1. TaCo3 in R-3m: r2SCAN meta-GGA negative of the reaction energy for N2 uptake 5.02 eV per molecule, N2 mass uptake (step 1) 1.0 %
2. ordered Ta0.5Nb0.5Tc in Fm-3m: r2SCAN meta-GGA negative of the reaction energy for N2 uptake 3.66 eV per molecule, N2 mass uptake (step 1) 3.0 %
3. Sc4Pt7Ga6 in Im-3m: r2SCAN meta-GGA negative of the reaction energy for N2 uptake 4.11 eV per molecule, N2 mass uptake (step 1) 2.1 %